Computed values

Q: What does HISS give for a single oxygen vacancy near the interface between (100)-oriented orthorhombic HfO2 and the amorphous SiO2 beneath it (5.0 Å into the amorphous SiO2 from interface 1, total charge 0, reaction: Si-Si + H2 → Si-H + H-Si) (remark: one path at one site in one model; may include a change elsewhere in the stack; not checked against measurements)?
A: The forward activation energy is 2.24 eV, the E_TS − E_FS is 3.02 eV and the energy of reaction (final minus initial state) is -0.78 eV.

Task: estimate the HSE06-D3(BJ) on r²SCAN+rVV10 geometries result for the PtSSe-on-SnS2 bilayer, with the PtSSe layer ordered S-Pt-Se upward, going from AbC AcB to AbC BaC stacking by sliding (stacking sequence read from the bottom up, capital letters denote anions, lattice-matched by strain) (remark: not checked against measurements).
Answer: change in the vacuum-to-vacuum electric potential difference, top minus bottom -134.3 mV and switchable 2D polarization (half the absolute change in out-of-plane dipole moment per unit area) 0.594 pC/m